Calculated properties

Task: estimate the HSE06+rVV10 on r2SCAN+rVV10 geometries result for one Sb atom on free-standing pristine monolayer GaS (remark: not checked against measurements; assumes that the spin changes freely).
Answer: through-sheet diffusion barrier from where the atom lands 2.52 eV

Task: estimate the RPBE on r2SCAN+rVV10 geometries result for one Ta atom on free-standing monolayer 1H-WS2 with two neighbouring empty S columns (remark: not checked against measurements; leaving the opening costs more).
Answer: through-sheet diffusion barrier from where the atom lands 2.71 eV

Q: What does RPBE on r2SCAN+rVV10 geometries give for lone bismuth adatom on suspended monolayer graphene with a carbon monovacancy (remark: not checked against measurements)?
A: The through-sheet diffusion barrier from where the atom lands is 7.23 eV.

Q: What does rev-vdW-DF2 on r2SCAN+rVV10 geometries give for one Hf atom on free-standing pristine monolayer 1T-HfSe2 (remark: not checked against measurements; assumes that the spin changes freely)?
A: The through-sheet diffusion barrier from where the atom lands is 1.49 eV.

Task: estimate the HSE06+rVV10 on r2SCAN+rVV10 geometries result for one Mo atom on free-standing monolayer h-BN with a divacancy (remark: not checked against measurements; assumes that the spin changes freely; leaving the opening costs more).
Answer: through-sheet diffusion barrier from where the atom lands 1.21 eV

Task: estimate the rev-vdW-DF2 on r2SCAN+rVV10 geometries result for one Ga atom on freestanding single-layer h-BN with an isolated B monovacancy (remark: not checked against measurements; leaving the opening costs more).
Answer: through-sheet diffusion barrier from where the atom lands 0.57 eV

Task: estimate the RPBE on r2SCAN+rVV10 geometries result for one Cs atom on a perfect, vacancy-free 1T-ZrS2 ML sheet (freestanding) (remark: not checked against measurements; may not be converged).
Answer: through-sheet diffusion barrier from where the atom lands 6.87 eV

Task: estimate the HSE06+rVV10 on r2SCAN+rVV10 geometries result for single Mn atom on free-standing ML 1T-ZrS2 with a top-bottom S vacancy pair at the shortest possible separation (remark: not checked against measurements; the empty opening is metastable).
Answer: through-sheet diffusion barrier from where the atom lands 1.75 eV

Task: estimate the rev-vdW-DF2 on r2SCAN+rVV10 geometries result for one Ir atom adsorbed on 2% biaxially tensile-strained free-standing pristine graphene (remark: not checked against measurements).
Answer: through-sheet diffusion barrier from where the atom lands 6.62 eV

Q: What does RPBE on r2SCAN+rVV10 geometries give for isolated Ag atom on defective free-standing ML 1H-WSe2 (one V_Se, upper Se sublayer) (remark: not checked against measurements)?
A: The Ea for penetration of the sheet from above, from the landing site is 5.46 eV and the energy barrier for penetration through the sheet from below, measured from the landing site is 4.27 eV.

Q: What does RPBE on r2SCAN+rVV10 geometries give for single ruthenium adatom on a suspended pristine graphene membrane (remark: not checked against measurements)?
A: The through-sheet diffusion barrier from where the atom lands is 7.24 eV.

Task: estimate the r2SCAN+rVV10 result for Bi adatom on freestanding 1H-MoS2 (monolayer) with a triple S-column vacancy around one ring (remark: not checked against measurements; leaving the opening costs more).
Answer: through-sheet diffusion barrier from where the atom lands 2.22 eV